Computed values

compound; method; remark; result
amorphous Si oxynitride with 17% N; r²SCAN+rVV10; "a learned potential made the glass; the cells have voids"; "phonon heat capacity C_v(500 K) in the harmonic approximation 0.967 kJ/(kg K); phonon heat capacity C_v(600 K) in the harmonic approximation 1.03 kJ/(kg K)"
a-B55C28N17 (2.530 g/cc); r²SCAN+rVV10; a learned potential made the glass; "clamped-ion relative permittivity 8.19; static dielectric constant (electronic + ionic) 12.8"